Computed values

Within PBEsol, a (11-20) slab of Bi (approx. thickness 9 Å, In instead of the outermost Bi) is found to have a density of states within about 0.2 eV of the Fermi level of 0.729 states/eV per atom.